First-principles data

Compound, Space group, System, Method, Remark, Result
CH3OH(ads) → CH3O(ads) + H(ads) on TiN(100) with mixed N/Ti termination, -, -, harmonic transition-state theory on r2SCAN+rVV10//rev-vdW-DF2, the same calculation in rev-vdW-DF2 missed its lab check on barriers, "log10 of the forward rate constant in s⁻¹ (200 °C) 10.0; log10 of the forward rate constant in s⁻¹ (300 °C) 10.4; log10 of the forward rate constant in s⁻¹ (400 °C) 10.7; log10 of the backward rate constant in s⁻¹ (300 °C, per site at unit coverages) 4.8; log10 of the reaction probability per collision from the gas (300 °C) 0.0"
"a-InGaZnO4 (low density, 5.24 g/cc)", -, "Ga atom (neighbours O at 1.84, 1.85, 1.86 and 1.86 Å; nearest metal In at 3.04 Å; 1.95 Å from the defect) at an O vacancy (charge +2; the missing O was bonded to 2 In, 1 Ga and 1 Zn; nearest metals Zn at 1.9 Å, Ga at 2.0 Å, In at 2.3 Å, In at 3.1 Å and In at 3.6 Å)", HSE06 on r2SCAN geometries, such values missed their lab check; a learned potential made the glass; includes a lasting rearrangement of the glass, quadrupole coupling C_Q of ⁷¹Ga 6.9 MHz; field-gradient asymmetry η 0.84
the reaction SiCl2CH3* → SiClCH3* + Cl* on Si-terminated tetragonal WSi2(112), -, -, r2SCAN+rVV10//rev-vdW-DF2, not checked against measurements, reaction energy (each species adsorbed separately) -0.44 eV
cubic indium phosphide, "F-43m, #216", point defect Pt_In, G0W0@r2SCAN + r2SCAN+rVV10 relaxation energies, "spin-orbit coupling matters here, and is left out; less sure for a partly filled d or f shell; not converged with the cell's size; not checked against measurements", transition level above valence band (+1/0) 0.45 eV
interstitial Cl in a non-crystalline In-Ga-Zn mixed oxide (In:Ga:Zn = 1:2:1 by moles of metal), -, "site with chloride when q = -1, Cl–Zn and Cl–In bond lengths 2.30 and 2.94 Å respectively, n-type limit with EF at the CBM, vs. 1/2 Cl2", HSE06 (relaxed in HSE06), a learned potential made the glass; not checked against measurements; one site in one model, formation energy (charge -1) -0.04 eV
CHCOH* → CCOH* + H* on Ru(0001), -, -, r2SCAN+rVV10//rev-vdW-DF2, not checked against measurements, reaction energy (each species adsorbed separately) -0.06 eV
the gas-phase dissociative ionization e⁻ + TaCl5(AsH3) → TaCl4(AsH3)⁺ + Cl + 2 e⁻, -, -, B2GP-PLYP-D3(BJ)//ωB97X-D3(BJ), not checked against measurements, thermochemical threshold energy at 0 K 10.48 eV
host Zn-O bond close to the interface of an amorphous SiO2 film on amorphous InGaZnO4, -, "0.6 Å into the amorphous SiO2 from interface 1, total charge 0, reaction: Zn-O + H2 → Zn-H + H-O", HISS, one path at one site in one model; the bonds that change differ from those named; not checked against measurements, energy of the initial state relative to the neutral site alone and H2 in the gas -0.01 eV; energy of the transition state relative to the neutral site alone and H2 in the gas 2.51 eV; energy of the final state relative to the neutral site alone and H2 in the gas 2.03 eV
the gas-phase reaction AlH(NMe2)2 → Al(NMe2)2 + H, -, -, PBE0-D3(BJ), -, Al-H distance to the leaving ligand in the reactant 1.580 Å; total Wiberg-Mayer bond order to the leaving ligand 0.91; relaxed force constant of the bond that breaks 214 N/m; Bader charge on the leaving ligand in the reactant -0.74 e; electronic dissociation energy to unrelaxed fragments 360 kJ/mol
neutral I atom interacting with a neutral Re atom in vacuum, -, "lowest-energy state found, separate α and β spatial orbitals", scalar-relativistic PBE0, unlike r2SCAN's, net number of unpaired spins (0.6 Å apart) 2; net number of unpaired spins (1.6 Å apart) 4; net number of unpaired spins (2.4 Å apart) 4
monoclinic HfO2, P21/c, "In on Hf's site, net spin 2 μB at charge +1 and 1 μB at charge 0", DD-r2SCAN + one-dimensional multiphonon theory with HSE06 coupling, "the same atoms are lower as another defect; the host also self-traps holes; from an extrapolated curve; near or past the s-wave limit, so it only shows fast capture; such values missed their lab check badly, and real capture can be far faster", direct multiphonon capture cross-section at 300 K (hole capture at charge 0) 4.6e-14 cm²
MoCl adsorbed on Si-terminated Mo3Si(110), -, -, r2SCAN+rVV10//rev-vdW-DF2, the same calculation in rev-vdW-DF2 missed its lab check, "formation energy (against Mo(s), HCl(g) and H2(g)) -0.81 eV"
amorphous Al2O3 with 7.2 OH/nm², -, "reaction C4H11OSi* + H* → C4H12OSi at a full inhibitor layer of butylsilane (bound by SiH3(nBu) + H* → SiC4H11* + H2; 2.7 per nm²), surface cell area 1.11 nm²", transition-state theory on ωB97M-V//r2SCAN+rVV10, r2SCAN+rVV10 missed its lab check on layers' densities and losses; one patch of a glass that a learned potential made; the loss may only thin the layer; the reference surface relaxed to a lower form; the slab has a lower form, "log10 of the net rate per site in s⁻¹, ignoring competing reactions (150 °C) -1.2; log10 of the net rate per site in s⁻¹, ignoring competing reactions (250 °C) 2.7; log10 of the net rate per site in s⁻¹, ignoring competing reactions (350 °C) 5.4; log10 of the net rate per site in s⁻¹, ignoring competing reactions (450 °C) 7.2"
neutral Ne atom interacting with a neutral Ir atom in vacuum, -, "b = 0 trajectory on the lowest electronic state found, as a function of relative translational energy", scalar-relativistic MP2, "not checked against measurements; lacks spin-orbit coupling, which matters here", distance of closest approach (at 3 eV) 1.771 Å; distance of closest approach (at 10 eV) 1.453 Å; distance of closest approach (at 30 eV) 1.216 Å
diamond-cubic Ge, Fd-3m, "vacancy of Ge next to a vacancy of Ge, at the measured lattice, charge -2, spin 1, about C2h symmetry, nucleus: Ge with 4 Ge at 2.45 to 2.49 Å, 2.49 Å from the atom with the most spin, mean of 4 alike", r2SCAN on HSE06 geometries, the ground state is unsure; probably depends on the cell's size; the isotropic part lacks core polarization, isotropic ⁷³Ge hyperfine coupling a -4.60 MHz; axial ⁷³Ge hyperfine coupling b (A∥ = a + 2b) -0.59 MHz
Ni(CH2CHCH2)2(ads) → Ni(CH2CHCH2)(CH2CHCH)(ads) + H(ads) on NiSi(111) with mixed Ni/Si termination, -, -, harmonic transition-state theory on r2SCAN+rVV10//rev-vdW-DF2, the same calculation in rev-vdW-DF2 missed its lab check on barriers, "log10 of the forward rate constant in s⁻¹ (200 °C) 1.6; log10 of the forward rate constant in s⁻¹ (300 °C) 3.6; log10 of the forward rate constant in s⁻¹ (400 °C) 5.0; log10 of the backward rate constant in s⁻¹ (300 °C, per site at unit coverages) -5.3; log10 of the reaction probability per collision from the gas (300 °C) 0.0"
α-quartz SiO2, P3221, "As on Si's site next to B on Si's site, charge 0, C1 symmetry, atom: the defect's B, with 4 O as neighbours", r2SCAN meta-GGA, the structure may be metastable in r2SCAN, "single-atom (Einstein) wavenumber (stiffest axis, with all other atoms held) 987 cm-1; single-atom (Einstein) wavenumber (middle axis, with all other atoms held) 953 cm-1; single-atom (Einstein) wavenumber (softest axis, with all other atoms held) 491 cm-1"
clean Mo(110), -, "reaction MoO2Cl2 → MoOCl2* + O* at a full inhibitor layer of hexanethiol (bound by HexSH → C6H13* + S* + ½ H2; 2.6 per nm²), 10 Pa gas pressure, 1.54 nm² cell", transition-state theory on rev-vdW-DF2//r2SCAN+rVV10, "not checked against measurements; from a constrained structure, not a true saddle; other bonds change too; the inhibitors move aside, over an unknown barrier; with estimated vibrations", "log10 of the reverse rate constant in s⁻¹ (400 °C) 12.2; log10 of the forward rate per site in s⁻¹, ignoring the reverse reaction (400 °C) 4.2"
reaction MoO* → Mo* + O* on Mo/Si-terminated tetragonal MoSi2(110), -, -, r2SCAN+rVV10//rev-vdW-DF2, this method puts whole depositions too far uphill, reaction energy (each species adsorbed separately) 0.21 eV
B-substituted wurtzite Al0.75Sc0.25N (8.33% cation-site substitution), -, "(0001) epitaxial film, biaxial strain of -1%, alloy modelled by one Al32Sc12B4N48 SQS, spatially uniform P reversal passing through hexagonal BN-like layers", GGA-PBEsol, not checked against measurements, "switching barrier 222.5 meV per formula unit; energy of the reversed state relative to the start, with the dopants left in place 6.2 meV per formula unit"
AlN, P63mc, "Ga on Al's site at the threading mixed (a+c) dislocation, Burgers vector 1/3⟨11-23⟩, line along [0001], glide plane (1-100), lowest core structure found, one defect per 10.0 Å of line", dielectric-dependent r2SCAN hybrid on r2SCAN geometries, the same calculation in r2SCAN missed its lab check in Si; may not be converged with the cell's size, "binding energy to the dislocation (positive if they attract, charge 0) 0.28 eV"
ordered Hf0.5Zr0.5O2, "Pc, #7", "point defect Na_i, atomically ordered alloy, minimum-energy site along the migration pathway", GGA-PBEsol, a rival form or path lies close; not checked against measurements, "lowest principal value of the elastic dipole (positive if it expands the crystal) (charge +1, Fermi level at the valence band top) 12.8 eV; middle principal value of the elastic dipole (positive if it expands the crystal) (charge +1, Fermi level at the valence band top) 13.1 eV; highest principal value of the elastic dipole (positive if it expands the crystal) (charge +1, Fermi level at the valence band top) 18.5 eV"
polar orthorhombic Hf0.5Zr0.5O2 (space group 29) with cation-site Sc at 6.25% and compensating O vacancies on 1.56% of the O sublattice, -, "biaxially strained (0%) (111) film, single Hf15Zr15Sc2O63 SQS, coherent polarization reversal through the tetragonal structure", DFT-LDA, the same calculation in r2SCAN+rVV10 missed its lab check; real films switch at far lower fields, intrinsic coercive field from the path's steepest slope (forward) 11.1 MV/cm; intrinsic coercive field from the path's steepest slope (backward) 10.8 MV/cm
polar orthorhombic Hf0.5Zr0.5O2 (space group 29) with cation-site Ba at 3.12% and compensating O vacancies on 1.56% of the O sublattice, -, "(001) film, -1% biaxial strain, Zr16Hf15BaO63 SQS cell, single domain, axis 1 = long axis, axis 3 ∥ P (fluorite reference)", r2SCAN meta-GGA, not checked against measurements, elastic constant C44 90 GPa; elastic constant C55 88 GPa; elastic constant C66 124 GPa
wurtzite GaN, P63mc, "Li on Ga's site next to a vacancy of N, in its lowest form at each charge", HSE06 hybrid DFT, not checked against measurements, "lowest principal value of the elastic dipole (positive if it expands the crystal) (charge -1, Fermi level at the valence band top) -4.7 eV; middle principal value of the elastic dipole (positive if it expands the crystal) (charge -1, Fermi level at the valence band top) -4.7 eV; highest principal value of the elastic dipole (positive if it expands the crystal) (charge -1, Fermi level at the valence band top) 1.1 eV"
interstitial Cl in a non-crystalline In-Ga-Zn mixed oxide (In:Ga:Zn = 4:1:1 by moles of metal), -, "at a site where it rests at charge -1 as a chloride ion, with Cl bonded to In at 2.61 Å, In at 2.65 Å, In at 2.91 Å, In at 2.92 Å, Fermi level at the conduction band minimum, against ½Cl2", HSE06 (relaxed in HSE06), a learned potential made the glass; not checked against measurements; one site in one model; includes a lasting rearrangement of the glass, formation energy (charge -1) -0.11 eV
"HfO2 with the monoclinic P21/c structure, Yb acceptors on 18.8% of the cation sublattice, O-site vacancies (4.69%) providing charge compensation", -, "zero external stress, random alloy modelled by one Hf26Yb6O61 SQS", HSE06 hybrid DFT, not checked against measurements, shortest edge of the pseudocubic cell 5.189 Å; middle edge of the pseudocubic cell 5.196 Å; longest edge of the pseudocubic cell 5.332 Å
H-passivated Si(100)-2×1 with each dimer atom bonded to one H, -, "reaction Si-H* + SnCl4 → Si-SnCl3* + HCl, surface cell area 1.18 nm²", ωB97M-V//r2SCAN+rVV10, not checked against measurements, reaction energy (from the separated reactants to the separated products) -0.38 eV
"N adsorbed on clean Cu(111), coverage 9.1 nm⁻²", -, "removal of one surface atom as Cu(g), 0.66 nm² supercell", rev-vdW-DF2//r2SCAN+rVV10, "not checked against measurements; a rebuilt layer, which a real surface needn't reach; an upper bound; r2SCAN+rVV10's magnetism here may be an artefact", "removal energy (at the easiest site found, with any ligands taken from the surface) 3.84 eV"
bare Ir(111), -, "surface Ir atom (bonded to 9 Ir, and to Ti of the adsorbate; 0.1 Å above the adsorbate-free surface's top heavy atom; one of 3 alike) beside the adsorbed product of the step TiCl3* → TiCl2* + Cl* (earlier: TiCl4 dissociates at its bond to Cl), coverage 0.98 per nm²", RPBE ΔSCF on r2SCAN+rVV10 geometries, "its lab check passed, but had no case like this; the product may have lower forms", "core-level Ir 4f7/2 binding energy (from the Fermi level, calibrated to one measured line) 60.49 eV; core-level Ir 4f7/2 binding-energy shift (relative to the substrate's own line) -0.32 eV"
gaseous Ru(CO)4(CNMe), -, name: tetracarbonyl(methyl isocyanide)ruthenium, ωB97M-V//ωB97X-D3(BJ), -, Ru 4d share of the orbital emptied by vertical ionization 50 %; C 2p share of the orbital emptied by vertical ionization 21 %; O 2p share of the orbital emptied by vertical ionization 14 %; C 2s share of the orbital emptied by vertical ionization 9 %; share of the orbital emptied by vertical ionization that lies outside the free atoms' occupied shells 4 %; root-mean-square radius of the orbital emptied by vertical ionization 1.8 Å
Ni31Si12, P321, -, optB88-vdW//rev-vdW-DF2, -, harmonic enthalpy of formation at 298 K -0.420 eV/atom